Compound, Space group, Functional, Result
W2Mo5, "R-3m, rhombohedral", DFT-r2SCAN, "ωp 7.49 eV; root-mean-square Fermi velocity 8.32 ×10⁵ m/s; ρ0 × λ 7.78 ×10⁻¹⁶ Ω m²; ħω_p,min 7.48 eV; maximum Drude plasma frequency 7.50 eV; ρλ along the most favorable axis 7.59 ×10⁻¹⁶ Ω m²"
BaAgAl2Sn, "I4mm, tetragonal", DFT-r2SCAN, lightness (L*) 80; a* (CIELAB colour) 2; CIE b* -1; chroma (C*ab) 3
Sc2ZrGaC, "P4/mmm, tetragonal", DFT-r2SCAN, Sc-3d N(EF) per eV per Sc atom 0.48; Zr-4d N(EF) per eV per Zr atom 0.76; Ga-4s N(EF) per eV per Ga atom 0.001; Ga-4p N(EF) per eV per Ga atom 0.021; C-2p N(EF) per eV per C atom 0.055
La5Bi4Se, "Immm, orthorhombic", r²SCAN+rVV10, DOS at EF 0.30 per eV per atom